Computed values

Pd$_2$MnO$_4$ [I4$_1$/amd] by PBE+U → ΔH$_f$ -1.06 eV atom⁻¹
HfTiC2 [P4/mmm] by r2SCAN+rVV10 → ΔH$_f$ -1.06 eV atom⁻¹
ZrSi$_6$C$_5$Ge$_2$ [R3m] by DFT-PBEsol → ΔH$_f$ 0.11 eV atom⁻¹
Sc$_2$InN$_3$ [C2/m], C2/m configuration, 44% heteroatomic pairs by DFT-PBEsol → ΔH$_f$ -1.31 eV atom⁻¹
ordered Sn$_{0.25}$Ge$_{0.25}$Si$_{0.5}$O$_2$ [Cmm2] by DFT-PBEsol → ΔH$_f$ -2.22 eV atom⁻¹
K$_2$Ni$_3$Se$_4$O$_{12}$ [C2/m] by PBE+U → ΔH$_f$ -1.46 eV atom⁻¹
BaMnSb$_2$ [I4/mmm] by DFT (LDA) → ΔH$_f$ -0.47 eV atom⁻¹
Mg$_2$YVO$_6$ [Cmcm] by PBE+U → ΔH$_f$ -3.01 eV atom⁻¹
stannite-type Cu$_2$FeGeS$_4$ by DFT-r2SCAN (remark: doubtful: it includes the strain energy of another functional's geometry) → ΔH$_f$ -0.47 eV atom⁻¹
ordered Hf$_{0.5}$Ti$_{0.5}$N [R3m] by DFT-PBEsol → ΔH$_f$ -1.58 eV atom⁻¹
Pb$_2$InTaO$_6$ [Pmm2] by DFT-PBE (remark: doubtful: it includes the strain energy of another functional's geometry) → ΔH$_f$ -1.84 eV atom⁻¹
W5Ge3Si7 [Fmm2] by DFT-PBE → ΔH$_f$ -0.19 eV atom⁻¹
Cs$_2$Ni$_2$Si$_2$O$_7$ [P-31m] by PBE+U → ΔH$_f$ -2.12 eV atom⁻¹
PrNi$_2$Sn$_3$ [Cmcm] by DFT-PBE → ΔH$_f$ -0.28 eV atom⁻¹
Ge$_2$V$_2$Te$_5$ [P3m1] by vdW-DF-C09 (remark: doubtful: it includes the strain energy of another functional's geometry) → ΔH$_f$ -0.09 eV atom⁻¹
Hg2CrO4 [I4/mmm] by DFT-PBEsol (remark: doubtful: it includes the strain energy of another functional's geometry) → ΔH$_f$ -0.83 eV atom⁻¹